Q: What does r²SCAN give for the (11-20) surface of InVSe2 [P-6m2] (8.2 Å film)?
A: The nearest-neighbor distance averaged over all atoms is 2.538 Å, the film thickness measured between the outermost atomic centers is 7.322 Å and the minimum interatomic distance is 2.330 Å.

Q: What does r²SCAN give for the (11-20) surface of YSc2Pd4Zn [R-3m] (9.1 Å film)?
A: The nearest-neighbor distance averaged over all atoms is 2.702 Å, the film thickness measured between the outermost atomic centers is 7.386 Å and the minimum interatomic distance is 2.633 Å.

Q: What does r²SCAN give for the (10$\bar{1}$1) face of Ru$_{4}$Rh [P$\bar{3}$m1, No. 164] (film thickness 9.3 Å)?
A: The nearest-neighbor distance averaged over all atoms is 2.581 Å, the film thickness measured between the outermost atomic centers is 8.694 Å and the minimum interatomic distance is 2.506 Å.

Q: What does r²SCAN give for the (101) face of Mg$_{2}$Rh$_{2}$Zn [P4/mbm, No. 127] (film thickness 13.2 Å)?
A: The nearest-neighbor distance averaged over all atoms is 2.520 Å, the film thickness measured between the outermost atomic centers is 12.27 Å and the minimum interatomic distance is 2.415 Å.

Task: estimate the HSE result for the (100) surface of Cs2PtF4Cl2 [I4/mmm] (13.9 Å film).
Answer: nearest-neighbor distance averaged over all atoms 2.324 Å, film thickness measured between the outermost atomic centers 13.17 Å and minimum interatomic distance 1.946 Å

Task: estimate the r²SCAN result for the (001) face of Zr$_{3}$NbN$_{3}$ [Cmcm, No. 63] (film thickness 6.9 Å).
Answer: nearest-neighbor distance averaged over all atoms 2.185 Å, film thickness measured between the outermost atomic centers 4.788 Å and minimum interatomic distance 2.116 Å

Task: estimate the r²SCAN result for the (001) face of Mg$_{3}$PdIn [C2/m, No. 12] (film thickness 8.7 Å).
Answer: nearest-neighbor distance averaged over all atoms 2.717 Å, film thickness measured between the outermost atomic centers 6.832 Å and minimum interatomic distance 2.663 Å

Q: What does GGA-PBEsol give for the (110) face of VCrFeSi [F$\bar{4}$3m, No. 216] (film thickness 8.0 Å)?
A: The nearest-neighbor distance averaged over all atoms is 2.377 Å, the film thickness measured between the outermost atomic centers is 6.158 Å and the minimum interatomic distance is 2.328 Å.